Simulation summary

When monoclinic Pt₂TaS₃Se₃ in Cm is calculated with DFT (LDA) (remark: doubtful: it includes the strain energy of another functional's geometry), the formation energy is -0.6 eV/atom.

When monoclinic Bi₄Ag₄PbCa₃ in Cm is calculated with MACE-MPA-0 (machine-learned potential), the formation energy is -0.4 eV/atom.

We ran PET-MAD-S 1.6 (machine-learned potential) on tetragonal Pd₄Se in P4̄2₁c and found that its formation energy is -0.2 eV/atom.

When triclinic Cu₂NiLa in P1̄ is calculated with DFT-r2SCAN, the formation energy is -0.2 eV/atom.

We ran DFT-PBEsol on ThTlAuSeS2 in Cmcm and found that its formation energy is -1.1 eV/atom.

We ran DFT-r2SCAN on tetragonal Sc₈Te₃S in I4mm and found that its formation energy is -0.9 eV/atom.

When TiTa2C2 in C2/c is calculated with DFT-r2SCAN, the formation energy is -0.8 eV/atom.

When TlGeSbBr6 in P312 is calculated with PET-OMat-S (machine-learned potential), the formation energy is -0.8 eV/atom.